{"compound": "InGa₂AsNSb", "space_group": "P1, triclinic", "method": "PBEsol", "remark": "doubtful: it relaxed to a cell whose proportions differ from the given one's by over 8%", "average volume per atom [Å^3/atom]": 21.2}
{"compound": "CuAlSeS", "space_group": "Cc", "method": "PBEsol", "average volume per atom [Å^3/atom]": 19.6}